compound; symmetry; method; remark; bulk modulus [GPa]
AuNiAl2; P3m1; PET-OMat-S (machine-learned potential); -; 120
Sb4Te3; No. 166; DFT (r2SCAN); -; 27
RuNi2Ga; No. 123; DFT-PBEsol; -; 225
LiTaRhTl; No. 216; vdW-DF-C09; -; 154
Nb6Mo5Al; Immm; PET-OMat-S (machine-learned potential); -; 197
FeCo3N; No. 221; PET-OMat-S (machine-learned potential); -; 214
ZrB2C; No. 166; MACE-MPA-0 (machine-learned potential); -; 220
LaIr3Ni2; No. 191; MACE-MPA-0 (machine-learned potential); -; 183
BaAuGa2; Cmcm; DFT (r2SCAN); -; 53
SrGeF; No. 166; DFT-PBEsol; -; 60
Bi4P3Se; Pm; hybrid DFT (HSE06); doubtful: it relaxed to a cell whose proportions differ from the given one's by over 8%; 44
Mn2FeNi3; No. 123; DFT-PBEsol; -; 217